DFT results

crystalline Ir3Tc deposited on amorphous ZrO2, with 7 interfacial O atoms per nm² was studied in r2SCAN meta-GGA (remark: a learned potential made the glass; this method failed its lab check), where its effective work function equals 5.644 eV.
Sc2O3(110) with a Be(0001) overlayer was studied in r2SCAN+rVV10 (remark: this method failed its lab check), where its work of separation equals 1.23 J/m², its work of adhesion (at most twice the metal's surface energy) equals 1.23 J/m² and its contact angle equals 113 degrees.
amorphous Mg0.6B0.4O1.2 on 4H-SiC was studied in dielectric-dependent PBE0 (remark: a learned potential made the glass), where its computed insulator gap equals 7.502 eV.
two-layer MnGeTe3 was studied in r2SCAN+rVV10 (remark: this method failed a lab check: work of separation), where its work of separation equals 0.329 J/m².
Within r2SCAN+rVV10 with HSE06 band edges, the 2D heterostructure PtSSe/MgPSe3 (remark: this method failed a lab check: barrier for holes) is found to have a hole barrier from the lower sheet into the upper of -0.632 eV.
Zr3Os deposited on amorphous ZrO2 was studied in r2SCAN with HSE06 band edges (remark: a learned potential made the glass; doubtful), where its hole barrier equals 4.219 eV.
Within r2SCAN meta-GGA, Bi in place of Si at the interface of NiSi2(110) on Si(110) (1.59×10¹⁴ per cm²) (remark: an idealized interface; this method failed its lab check) is found to have an electron barrier of 0.24 eV and a hole barrier of 0.54 eV.
Within r2SCAN+rVV10, MgCO3(10−14) with a Bi(0001) overlayer is found to have a spacing of 2.80 Å.
the InP–In0.8125Al0.1875As0.0625P0.9375 heterointerface, coherently strained to (001)-oriented InP was studied in HSE06 with spin–orbit coupling, where its electron barrier from the first layer into the second equals 0.222 eV, its hole barrier from the first layer into the second equals 0.024 eV, its computed first layer's gap equals 1.384 eV and its computed second layer's gap equals 1.630 eV.
Within r2SCAN+rVV10, InN(0001)A [P63mc]/YSF(0001) [P63/mmc] is found to have a work of separation of 1.27 J/m² and a shortest distance across of 2.17 Å.
Within r2SCAN meta-GGA, MoRh3 on diamond(001) is found to have an interface energy of 3.51 J/m².
LiOH(001) [P4/nmm] on MgTi2O5(110) [Cmcm] was studied in r2SCAN+rVV10 with HSE06 band edges, where its valence offset (film less substrate) equals -0.23 eV and its conduction offset (film less substrate) equals 1.50 eV.
the V–ZnSe(001) interface was studied in r2SCAN with HSE06 band edges (remark: this method failed a lab check: a barrier's change between two contacts on one III–V crystal; this method failed a lab check: a barrier's change between two nitrides or other such compounds on Si or Ge), where its electron barrier equals 1.17 eV and its hole barrier equals 1.12 eV.
Within HSE06 with r2SCAN's spin-orbit shift, the 2D heterostructure WTeS/MoSTe is found to have a computed lower sheet's gap of 1.490 eV and a computed upper sheet's gap of 1.649 eV.
Within r2SCAN+rVV10, Rh2P(111) [Fm-3m]/PtSe2(0001) [P-3m1] is found to have a work of separation of 1.60 J/m², a shortest distance across of 2.43 Å and a contact potential of -0.31 eV.
Au2Bi on GaN(0001) was studied in r2SCAN with HSE06 band edges (remark: this method failed its lab check), where its electron barrier equals 0.91 eV and its hole barrier equals 2.25 eV.